DFT results

Formula; Case; Functional; Remark; Result
La2Si2O7 glass; reaction Si-O + H2O → Si-OH + H-O of one molecule with one Si-O bond, attack on Si with 4 O ligands, at one bond of length 1.59 Å selected for a low TS, leaving O attached to 1 Si and 2 La at 105° and 141° relative to the bond; transition-state theory on r²SCAN+rVV10; "not checked against measurements; a learned potential made the glass; other bonds change too; the search is unsure in glasses with a metal; rough, as the saddle's unstable mode wasn't resolved; the attacked bond doesn't fully break; a higher saddle may lie on the way; no tunnelling or back reaction"; "log10 of the rate per bond in s⁻¹ (in equilibrium with the gas at 1 bar, 400 °C) 3.6; log10 of the rate per bond in s⁻¹ (in equilibrium with the gas at 1 bar, 900 °C) 4.1"
Zn2SiO4 glass; reaction Si-O + HF → Si-F + H-O of one molecule with one Si-O bond, at a representative 1.65 Å Si–O bond, with the attacked Si coordinated by 4 O, and the leaving O by 1 Si and 2 Zn at 117° and 134° to that bond; transition-state theory on r²SCAN+rVV10; "not checked against measurements; a learned potential made the glass; other bonds change too; may be several orders of magnitude too high; the search is unsure in glasses with a metal; the highest of 3 saddles; no tunnelling or back reaction"; log10 of the rate per bond in s⁻¹ (in equilibrium with the gas at 1 bar, 25 °C) -9.2
amorphous AlN; reaction Al-N + NH3 → Al-NH2 + H-N of one molecule with one Al-N bond, at one 1.84 Å bond picked as typical, with the attacked Al bonded to 4 N, and the leaving N to 4 Al at angles of 85°, 126° and 129° to the bond; transition-state theory on r²SCAN+rVV10; "not checked against measurements; a learned potential made the glass; other bonds change too; the search is unsure in glasses with a metal; the attacked bond doesn't fully break; includes a lasting rearrangement of the glass; no tunnelling or back reaction"; "log10 of the rate per bond in s⁻¹ (in equilibrium with the gas at 1 bar, 400 °C) -17.9; log10 of the rate per bond in s⁻¹ (in equilibrium with the gas at 1 bar, 900 °C) -8.3"
Al3O3N glass; reaction Al-N + H2O → Al-OH + H-N of one molecule with one Al-N bond, for cleavage of one typical Al–N bond of length 1.82 Å, Al center bound to 2 O and 2 N, departing N bound to 4 Al, angles at N of 106°, 115° and 127° to the bond; transition-state theory on r²SCAN+rVV10; "not checked against measurements; a learned potential made the glass; other bonds change too; the search is unsure in glasses with a metal; the attacked bond doesn't fully break; no tunnelling or back reaction"; "log10 of the rate per bond in s⁻¹ (in equilibrium with the gas at 1 bar, 400 °C) -9.1; log10 of the rate per bond in s⁻¹ (in equilibrium with the gas at 1 bar, 900 °C) -3.3"
phosphosilicate glass with one P to eight Si (modelled as Si32P4O74); reaction P-O + NH3 → P-NH2 + H-O of one molecule with one P-O bond, at one 1.58 Å bond picked for a low transition state, with the attacked P bonded to 4 O, and the leaving O to 2 P at an angle of 132° to the bond; transition-state theory on r²SCAN+rVV10; "not checked against measurements; the glass is a bond-switching model; other bonds change too; rough, as the saddle's unstable mode wasn't resolved; no tunnelling or back reaction"; "log10 of the rate per bond in s⁻¹ (in equilibrium with the gas at 1 bar, 400 °C) -5.9; log10 of the rate per bond in s⁻¹ (in equilibrium with the gas at 1 bar, 900 °C) -1.4"
Al2SiO5 glass; reaction Si-O + NH3 → Si-NH2 + H-O of one molecule with one Si-O bond, for one 1.57 Å Si–O bond chosen for a low-energy transition state, attacked Si bonded to 4 O, leaving O bonded to 1 Si and 1 Al with a bond angle of 147°; transition-state theory on r²SCAN+rVV10; "not checked against measurements; a learned potential made the glass; other bonds change too; the search is unsure in glasses with a metal; the attacked bond doesn't fully break; no tunnelling or back reaction"; "log10 of the rate per bond in s⁻¹ (in equilibrium with the gas at 1 bar, 400 °C) -0.6; log10 of the rate per bond in s⁻¹ (in equilibrium with the gas at 1 bar, 900 °C) 1.8"
MgSiO3 glass; reaction Si-O + HF → Si-F + H-O of one molecule with one Si-O bond, attack on Si with 4 O ligands, at one bond of length 1.59 Å selected for a low TS, leaving O attached to 1 Si and 2 Mg at 90° and 135° relative to the bond; transition-state theory on r²SCAN+rVV10; "not checked against measurements; a learned potential made the glass; other bonds change too; may be several orders of magnitude too high; the search is unsure in glasses with a metal; the highest of 2 saddles; the attacked bond doesn't fully break; counted from a lower form of the glass; no tunnelling or back reaction"; log10 of the rate per bond in s⁻¹ (in equilibrium with the gas at 1 bar, 25 °C) -1.7
amorphous Al2O3; reaction Al-O + NH3 → Al-NH2 + H-O of one molecule with one Al-O bond, at one 1.88 Å bond picked for a low transition state, with the attacked Al bonded to 5 O, and the leaving O to 3 Al at angles of 94° and 131° to the bond; transition-state theory on r²SCAN+rVV10; "not checked against measurements; a learned potential made the glass; other bonds change too; the search is unsure in glasses with a metal; the attacked bond doesn't fully break; no tunnelling or back reaction"; "log10 of the rate per bond in s⁻¹ (in equilibrium with the gas at 1 bar, 400 °C) 1.6; log10 of the rate per bond in s⁻¹ (in equilibrium with the gas at 1 bar, 900 °C) 3.0"
amorphous HfAl2O5; reaction Al-O + NH3 → Al-NH2 + H-O of one molecule with one Al-O bond, at one 1.8 Å bond picked for a low transition state, with the attacked Al bonded to 4 O, and the leaving O to 3 Al at angles of 120° and 131° to the bond; transition-state theory on r²SCAN+rVV10; "not checked against measurements; a learned potential made the glass; other bonds change too; the search is unsure in glasses with a metal; includes a lasting rearrangement of the glass; no tunnelling or back reaction"; "log10 of the rate per bond in s⁻¹ (in equilibrium with the gas at 1 bar, 400 °C) 0.0; log10 of the rate per bond in s⁻¹ (in equilibrium with the gas at 1 bar, 900 °C) 2.0"
densified a-SiO2; reaction Si-O + H2O → Si-OH + H-O of one molecule with one Si-O bond, one representative site, d(Si–O) = 1.62 Å, ∠Si–O–Si = 137°, attacked Si bound to 4 O, leaving O to 2 Si; transition-state theory on r²SCAN+rVV10; "not checked against measurements; the glass is a bond-switching model; other bonds change too; may be several orders of magnitude too high; rough, as the saddle's unstable mode wasn't resolved; the attacked bond doesn't fully break; no tunnelling or back reaction"; log10 of the rate per bond in s⁻¹ (in equilibrium with the gas at 1 bar, 25 °C) -22.7
ZrO2 glass; reaction Zr-O + NH3 → Zr-NH2 + H-O of one molecule with one Zr-O bond, scission of a representative 2.02 Å bond, with 7 O around the attacked zirconium and 3 Zr around the leaving oxygen, whose other bonds lie 107° and 145° from it; transition-state theory on r²SCAN+rVV10; "not checked against measurements; a learned potential made the glass; other bonds change too; the search is unsure in glasses with a metal; rough, as the saddle's unstable mode wasn't resolved; the attacked bond doesn't fully break; no tunnelling or back reaction"; "log10 of the rate per bond in s⁻¹ (in equilibrium with the gas at 1 bar, 400 °C) -18.1; log10 of the rate per bond in s⁻¹ (in equilibrium with the gas at 1 bar, 900 °C) -8.6"
Si2N2O glass; reaction Si-N + H2O → Si-OH + H-N of one molecule with one Si-N bond, scission of a representative 1.75 Å bond, with 4 N around the attacked silicon and 3 Si around the leaving nitrogen, whose other bonds lie 90° and 151° from it; transition-state theory on r²SCAN+rVV10; "not checked against measurements; a learned potential made the glass; other bonds change too; may be several orders of magnitude too high; no tunnelling or back reaction"; log10 of the rate per bond in s⁻¹ (in equilibrium with the gas at 1 bar, 25 °C) -36.5